Simulation summary

| Formula | Symmetry | System | Method | Remark | Result | observed |
|---|---|---|---|---|---|---|
| GaAlNAs | Pmm2 | +1.5% strain along [100], no Poisson relaxation | DFT (LDA) | - | mean Fermi velocity ⟨vF⟩ 3.774 10⁵ m/s; strain-induced change in total energy 1.640 meV atom⁻¹; tension-positive uniaxial stress 2.241 GPa | - |
| indium fluoride | P321 | - | PBE+D3(BJ) | - | calculated band-gap energy 3.97 eV | InF3 (R-3c): band gap = 8.2 eV |
| MgZn₂O₃ | P6₃mc | - | DFT (r2SCAN) | - | a-axis lattice constant 3.253 angstrom; lattice constant c 15.51 angstrom; density 4.743 g/cm^3; mean nearest-neighbour distance 1.972 angstrom; shortest center-to-vertex distance in the Zn coordination polyhedron 1.976 angstrom; longest Zn–X distance (X = first-shell neighbor) 1.986 angstrom | - |
| α-tantalum hemicarbide | P3̄m1 | under biaxial strain of -2% in the (0001) plane | SevenNet-0 (machine-learned potential) | without LO-TO splitting | highest-frequency Γ mode without LO–TO splitting 561 1/cm | - |
| Mg₂Cd₂ZnHgTe₆ | C2 | under biaxial strain of -1% in the (100) plane | LAK | - | calculated band-gap energy 1.50 eV | - |
| ordered Mg₀.₇₅Zn₀.₂₅O | Cmmm | under biaxial strain of +1.2% in the (001) plane | DFT-PBEsol | - | static εr 13.6 | - |
| Ba₂SnRuO₆ | Fm3̄m | - | SevenNet-l3i5 (machine-learned potential) | without LO-TO splitting | highest-frequency Γ mode without LO–TO splitting 699 1/cm | - |
| LiCNi3 | Pm-3m | - | WC | - | net magnetization 0.00 μB per atom | - |